DFT results

Compound & Space group & Method & Result \\
\hline
CaAu10Al2 & Fmmm & DFT (r2SCAN) & colour CIELAB (L*) 88; colour CIELAB (a*) -3; colour CIELAB (b*) 7; colour CIELAB (C*) 8 \\
Ba2Ni2ClF7 & P21/m & r2SCAN+U & mean electron mass 16.00 m_e \\
Nb$_6$GeSb & Pm$\bar{3}$ & DFT (r2SCAN) & bulk modulus 182 GPa \\
KSn$_2$Cl$_5$ & I4/mcm & r2SCAN+rVV10 & hole mass (in the ab plane) 1.5 m_e; hole mass (along c) 1.6 m_e \\
C10H12N2O2 & P-1 & r2SCAN+rVV10 & hole mass (at 15° from [1−1−1]) 1.5 m_e; hole mass (at 24° from [110]) 10 m_e; hole mass (at 25° from a) 18 m_e \\
TiMo$_2$Se$_2$S$_4$ & P3m1 & r2SCAN+rVV10 & colour CIELAB (L*) 67; colour CIELAB (a*) -2; colour CIELAB (b*) -7; colour CIELAB (C*) 7 \\
Sc$_4$BiAs$_2$ & Cmcm & DFT (r2SCAN) & field gradient Vzz (Bi) -22.3 ×10²¹ V/m²; field gradient's asymmetry (Bi) 0.58; quadrupole coupling size (Bi) 227 MHz; highest NQR line (Bi) 36.8 MHz; field gradient Vzz (As) -2.08 ×10²¹ V/m²; field gradient's asymmetry (As) 0.23 \\
Tl$_4$PoBr$_2$ & I$\bar{4}$2d & r2SCAN+rVV10 & electrons per atom (filled shells, Tl 6s) 1.9; band centre from the valence band top (filled shells, Tl 6s) -4.92 eV; electrons per atom (filled shells, Tl 6p) 1.0; electrons per atom (filled shells, Po 6p) 4.3; band centre from the valence band top (filled shells, Po 6p) -1.33 eV; electrons per atom (filled shells, Br 4p) 5.3 \\
BaW2TeO9 & P21 & DFT (r2SCAN) & mean Bader charge (Ba) 1.72 e; mean Bader charge (W) 3.06 e; mean Bader charge (Te) 2.46 e; mean Bader charge (O) -1.14 e \\
Y$_3$PdCu$_2$Al$_3$ & P$\bar{6}$2m & DFT (r2SCAN) & mean Bader basin volume (Y) 16.1 Å³; mean Bader basin volume (Pd) 30.6 Å³; mean Bader basin volume (Cu) 24.2 Å³; mean Bader basin volume (Al) 15.9 Å³ \\
Sc3NiPd2 & P4/mmm & DFT (r2SCAN) & quadrupole coupling size (Pd) 10.5 MHz; highest NQR line (Pd) 3.15 MHz \\
Sn$_2$SbTe & R$\bar{3}$m & r2SCAN+rVV10 & colour CIELAB (L*) 88; colour CIELAB (a*) 0.00; colour CIELAB (b*) -4; colour CIELAB (C*) 4 \\